Computed values

1. rubidium disilicate (C2/c), holes: r2SCAN with spin–orbit coupling (remark: The holes are so heavy that they may hop rather than move in bands, which the calculation assumes) thermopower S with 1e+18 carriers/cm³ at 900 K 807 uV/K, thermopower S with 1e+19 carriers/cm³ at 900 K 608 uV/K, thermopower S with 1e+20 carriers/cm³ at 900 K 410 uV/K, thermopower S with 1e+21 carriers/cm³ at 900 K 213 uV/K
2. MgHfWO6 (P42nm), conduction electrons: r2SCAN with spin–orbit coupling thermopower S with 1e+18 carriers/cm³ at 900 K -794 uV/K, thermopower S with 1e+19 carriers/cm³ at 900 K -596 uV/K, thermopower S with 1e+20 carriers/cm³ at 900 K -397 uV/K, thermopower S with 1e+21 carriers/cm³ at 900 K -200 uV/K
3. BaAgGaF6 (P312), holes: r2SCAN with spin–orbit coupling (remark: The holes are so heavy that they may hop rather than move in bands, which the calculation assumes) thermopower S with 1e+18 carriers/cm³ at 900 K 875 uV/K, thermopower S with 1e+19 carriers/cm³ at 900 K 677 uV/K, thermopower S with 1e+20 carriers/cm³ at 900 K 478 uV/K, thermopower S with 1e+21 carriers/cm³ at 900 K 278 uV/K
4. terbium triformate (R3m), holes: r2SCAN with spin–orbit coupling thermopower S with 1e+18 carriers/cm³ at 900 K 861 uV/K, thermopower S with 1e+19 carriers/cm³ at 900 K 663 uV/K, thermopower S with 1e+20 carriers/cm³ at 900 K 464 uV/K, thermopower S with 1e+21 carriers/cm³ at 900 K 264 uV/K
5. Ba2SrS3 (P-3m1), holes: r2SCAN with spin–orbit coupling thermopower S with 1e+18 carriers/cm³ at 900 K 782 uV/K, thermopower S with 1e+19 carriers/cm³ at 900 K 584 uV/K, thermopower S with 1e+20 carriers/cm³ at 900 K 388 uV/K, thermopower S with 1e+21 carriers/cm³ at 900 K 205 uV/K
6. RuGa3 (P42/mnm), conduction electrons: HSE06 with spin–orbit coupling thermopower S with 1e+18 carriers/cm³ at 900 K 106 uV/K, thermopower S with 1e+19 carriers/cm³ at 900 K -452 uV/K, thermopower S with 1e+20 carriers/cm³ at 900 K -317 uV/K, thermopower S with 1e+21 carriers/cm³ at 900 K -158 uV/K
7. ditantalum pentoxide (C2/m), holes: HSE06 with spin–orbit coupling thermopower S with 1e+18 carriers/cm³ at 900 K 800 uV/K, thermopower S with 1e+19 carriers/cm³ at 900 K 602 uV/K, thermopower S with 1e+20 carriers/cm³ at 900 K 404 uV/K, thermopower S with 1e+21 carriers/cm³ at 900 K 214 uV/K
8. Ba2ZnF6 (I4/mmm), conduction electrons: r2SCAN with spin–orbit coupling thermopower S with 1e+18 carriers/cm³ at 900 K -572 uV/K, thermopower S with 1e+19 carriers/cm³ at 900 K -375 uV/K, thermopower S with 1e+20 carriers/cm³ at 900 K -188 uV/K, thermopower S with 1e+21 carriers/cm³ at 900 K -56 uV/K